Computed values

Compound & Space group & System & Functional & Remark & Segregation energy per La atom from the bulk to the relaxed fracture surface (negative for an embrittler) [eV] & Relative change in relaxed work of separation with respect to the pure crystal [%] \\
\hline
Cu & Fm-3m & decohesion at a (111) layer of lanthanum atoms substituting for copper, La coverage 4.52 atoms nm⁻² or 1 per 4 primitive 1×1 cells, no net cell charge, cleavage through a 2.06 Å interlayer gap & r2SCAN+rVV10 on r2SCAN geometries & the same calculation in r2SCAN missed its lab check; the guests by themselves already part the crystal & -2.57 & -50.1 \\